Simulation summary

MgTiCu4 [P4/mmm], neutral Cu vacancy (14-fold site), 24-atom cell; BLYP; density of states within about 0.4 eV of the Fermi level 0.593 states/eV per atom; spin polarisation near the Fermi level 8.46 %; largest spin moment on one atom 0.468 μB